First-principles data

Q: What does hybrid DFT (HSE06) give for AlSi₃As in Cc, monoclinic?
A: The E_f is -0.04 eV per atom.

Task: estimate the DFT (r2SCAN) result for SrIn3 in P63/mmc.
Answer: E_f -0.43 eV per atom

Task: estimate the DFT (r2SCAN) result for TaMo₂ in I4/mmm, tetragonal.
Answer: E_f -0.18 eV per atom

Task: estimate the DFT (r2SCAN) result for filled skutterudite EuRu₄P₁₂.
Answer: E_f -0.72 eV per atom